DFT results

| Compound | Space group | System | Method | Remark | ¹⁴N isotropic hyperfine coupling constant [MHz] | b(¹⁴N) in A∥ = a + 2b [MHz] |
|---|---|---|---|---|---|---|
| beta-Si3N4 | P63/m | vacancy of Si, charge 0, spin 1, about Cs symmetry, nucleus: N with 3 Si at 1.77 Å, 3.14 Å from the atom with the most spin | r²SCAN on HSE06 geometries | in a test radical the isotropic part was over 25% off the all-electron value | 2.02 | 1.10 |